compound; space group; system; functional; electronic DOS in a window of about ±0.2 eV centered on the Fermi energy [states/eV per atom]; isotropic shear modulus μ (Hill approximation) [GPa]; Hill-averaged Young's modulus [GPa]; C11 [GPa]; C12 [GPa]; C44 [GPa]
Zr3Rh; Pm-3n, #223; on the lattice of Nb3Rh; DFT (PBEsol); 0.972; 41.32; 117.1; 355.4; 173.2; 22.78